First-principles data

An O atom (neighbours Ga at 1.87 Å (which has 4 O), Zn at 1.99 Å (5 O), Zn at 2.03 Å (4 O), In at 2.29 Å (5 O)) in amorphous InGaZnO4 (cooled at 270 K/ps) (defect-free, quenched sample 8, rearranged to a lower form, 1 eV broadening, energy scale calibrated to ZnO's measured peak) was studied in r²SCAN with half a core hole (remark: such values missed their lab check; a learned potential made the glass), where its O K-edge XANES onset energy at σ = 0.25 Mb equals 532.10 eV, its centre of gravity of the oxygen K-edge X-ray absorption spectrum over 528–548 eV equals 538.72 eV, its position of the 1st of 3 absorption peaks at the O K edge equals 536.1 eV, its O K-edge XAS peak position (peak 2 of 3) equals 537.7 eV and its O K-edge absorption peak energy (3rd of 3 peaks) equals 539.1 eV.
Within LAK with a full core hole on r²SCAN geometries, an O atom (neighbours Ga at 1.84 Å (which has 4 O), Ga at 2.03 Å (5 O), Ga at 2.16 Å (5 O), In at 2.25 Å (6 O)) in amorphous In-Ga-Zn oxide (In:Ga:Zn = 2:3:1) (defect-free, quenched sample 1, 1 eV broadening, energy scale calibrated to ZnO's measured peak) (remark: such values missed their lab check; a learned potential made the glass) is found to have an O K-edge XANES onset energy at σ = 0.25 Mb of 532.63 eV, a centre of gravity of the oxygen K-edge X-ray absorption spectrum over 528–548 eV of 538.59 eV, a position of the 1st of 3 absorption peaks at the O K edge of 534.9 eV, an O K-edge XAS peak position (peak 2 of 3) of 537.4 eV and an O K-edge absorption peak energy (3rd of 3 peaks) of 541.8 eV.